HSE06 predicts that ZnPd3 (P6_3/mmc) has a theoretical bandgap energy of 0.00 eV.
r2SCAN gives In6GaN7 (R3) (-2.4% [1-100] uniaxial strain) an E(ε) − E(0) of 4.762 meV per atom and a uniaxial stress σ (positive in tension) of -4.076 GPa.